First-principles data

| Formula | Symmetry | System | Functional | Average strain perpendicular to the loading direction [%] |
|---|---|---|---|---|
| TiNiAl2 | I4/mmm | +4.5% uniaxial strain along [001] | PBE | -2.017 |
| Be3Cd3S5Se | No. 156 | uniaxial strain ∥ [0001]: -1% | r2SCAN | 0.348 |
| NbWSe3Te | P3m1 | +2% uniaxial strain along [1-100] | r2SCAN+D3(BJ) | -0.384 |
| chromium gallium carbide MAX phase | - | uniaxial strain ∥ [1-100]: -3% | PBEsol | 0.725 |
| Cu7In4Pd | No. 164 | uniaxial strain ∥ [11-20]: +1% | PBEsol | -0.414 |
| Ga2TiZn | No. 123 | uniaxial strain ∥ [001]: +0.5% | PBE | -0.113 |
| CoMnO5Sr2 | No. 123 | uniaxial strain ∥ [001]: +1.2% | PBE | -0.262 |
| LiO2V | No. 166 | uniaxial strain ∥ [0001]: -1% | PBEsol | 0.207 |